Simulation summary

| compound | symmetry | case | method | remark | result |
|---|---|---|---|---|---|
| Al | Fm3̄m, cubic | (111) cleavage through a layer of substitutional Cd on Al sites, 3.63 Cd per nm² or 1 per 4 primitive cells of the plane, neutral cell, cut between atomic planes 2.30 Å apart | r2SCAN | not checked against measurements | relaxed work of separation (both faces together) 1.494 J/m² |
| Co | P6₃/mmc, hexagonal | (0001) cleavage through a layer of substitutional Li on Co sites, 4.78 Li per nm² or 1 per 4 primitive cells of the plane, neutral cell, cut between atomic planes 1.98 Å apart | r2SCAN+rVV10 on rescaled PBEsol geometries | not checked against measurements | relaxed work of separation (both faces together) 4.31 J/m² |
| Cu | Fm3̄m, cubic | (111) cleavage through a layer of substitutional Te on Cu sites, 4.52 Te per nm² or 1 per 4 primitive cells of the plane, neutral cell, cut between atomic planes 2.06 Å apart | r2SCAN | not checked against measurements | relaxed work of separation (both faces together) 1.022 J/m² |
| Ru | P6₃/mmc, hexagonal | (0001) cleavage through a layer of substitutional S on Ru sites, 3.95 S per nm² or 1 per 4 primitive cells of the plane, neutral cell, cut between atomic planes 2.13 Å apart | r2SCAN | not checked against measurements | relaxed work of separation (both faces together) 4.20 J/m² |
| HfO₂ | P2₁/c, monoclinic | decohesion between adjacent (001) planes, baddeleyite structure, axes a < b < c, β = 100°, cut between atomic planes 0.21 Å apart, with O outermost on both sides, reconstructed in a cell of 5.11 × 10.36 Å | PBEsol on rescaled r2SCAN geometries | not checked against measurements | relaxed work of separation (both faces together, for the lowest structure found in r2SCAN) 3.20 J/m² |